Formula & Symmetry & Case & Method & Remark & Electron effective mass [m0] \\
\hline
YNbO4 & Cmmm & at 1.5 GPa & DFT-PBEsol & - & 0.83 \\
ZrO₂ & C2/m, monoclinic & same cell size and shape as TiO₂ & SCAN & doubtful: a control may not isolate what it is meant to, or may not be quite as described & 1.57 \\
AsI₃ & R-3, rhombohedral & - & rev-vdW-DF2 & - & 0.46 \\
ZnCd₂Te₃ & I-4m2, tetragonal & - & AM05 & - & 0.07 \\
PbBa₂GeF₁₂ & C2/m, monoclinic & ε_[010] = -1.5%, uniaxial & DFT-PBEsol & - & 1.22 \\
Na4SiCS6 & C2 & - & optB88-vdW & - & 0.90 \\
ordered W₀.₇₅Mo₀.₂₅Se₂ & Imm2, orthorhombic & biaxially strained by +0.5% in the (001) plane & GFN1-xTB (tight binding) & doubtful & 0.77 \\
MgCaO2 & R-3m & -2% biaxial strain in the (11-20) plane & DFT-PBEsol & doubtful & 0.67 \\